First-principles data

delafossite CuInO2, +1% (10-10) biaxial strain
functional: HSEsol
calculated lowest direct bandgap: 2.458 eV

ordered Hf0.6Zr0.4S2 in P-3m1
functional: HSE06@PBE
calculated band gap: 1.67 eV

PtCdSeTe in P4/mmm
functional: r2SCAN+SOC
volume per atom: 22.3 Å³/atom

AlBSb2 in Pmma
functional: rev-vdW-DF2
density: 4.454 g/cc
nearest-neighbor distance averaged over all atoms: 2.273 Å
lattice constant a: 7.171 Å
lattice parameter b: 4.022 Å
c-axis lattice parameter: 7.272 Å
average first-shell bond length around the Sb site: 2.215 Å

Ni1 Pb4 Tb1 in Cmcm
functional: GGA-PBE
volume per atom: 26.6 Å³/atom

ordered Cd0.25Zn0.75Te in P-43m
functional: SevenNet-0 (machine-learned potential)
bulk modulus K: 41 GPa

Co1 Hg1 O4 Pb2 in P4/mmm
functional: GGA-PBE
calculated band gap: 0.00 eV

Ca3 Ni2 Si4 Zn2 in P-3m1
functional: GGA-PBE
lattice constant a: 4.024 Å
c-axis lattice parameter: 15.46 Å

Cd2Hg2STe3 in Pm, +2.4% biaxial strain in the (100) plane
functional: PET-OMAD-S+D3(BJ) (machine-learned potential)
ΔE vs. the undeformed cell: 3.588 meV per atom
mean in-plane stress σ∥ (positive = tensile): 0.751 GPa

ordered Ge0.7Si0.3 in R3m, -3% (0001) biaxial strain
functional: GFN1-xTB (tight binding)
volume per atom: 22.6 Å³/atom

Co1 Cr1 Se1 Te1 in P3m1
functional: MACE-MPA-0 (machine-learned potential)
bulk modulus K: 75 GPa

Al1 Bi2 Fe1 O6 in R3, [0001] axis strained uniaxially by -1.5%
functional: GGA-PBEsol
remark: not the ground state
lattice constant a: 5.487 Å
c-axis lattice parameter: 13.35 Å
density: 8.538 g/cc
nearest-neighbor distance averaged over all atoms: 1.999 Å
shortest Al–neighbor distance in the first coordination shell: 1.885 Å
distance from aluminum to the furthest atom in its first coordination sphere: 1.964 Å